Computed values

Task: estimate the DFT-PBEsol result for In_Ti in C54 titanium disilicide in Fddd (remark: not checked against measurements).
Answer: ΔE^f (hydrostatic, ΔV/V0 = -1.5%) 136 meV, ΔE^f (hydrostatic, ΔV/V0 = +1.5%) -137 meV, change in defect formation energy at -2% biaxial strain in the (001) plane 176 meV, change in defect formation energy at +2% biaxial strain in the (001) plane -270 meV, ΔEf at -1% strain under uniaxial stress along [100] 18 meV and ΔEf at +1% strain under uniaxial stress along [100] -26 meV